When an oxygen–magnesium defect pair (O_i–Mg_Si) in β-Si3N4 in P63/m, no. 176 (charge -1, spin 1/2, about Cs symmetry, nucleus: Si with 4 N at 1.72 to 1.75 Å, 2.76 Å from the atom with the most spin) is calculated with DD-PBE0 on HSE06 geometries, the integrated spin magnetization in the atom's Voronoi volume is 0.000 electrons.